Computed values

Formula, Symmetry, System, Functional, Density of states within about 0.2 eV of the Fermi level [states/eV per atom], Energy relative to the unstrained cell [meV/atom], "Mean in-plane stress, positive in tension [GPa]"
MgAg5Cd4, P4/mmm, -3% biaxial strain in the (110) plane, PBEsol, 0.240, 20.99, -6.663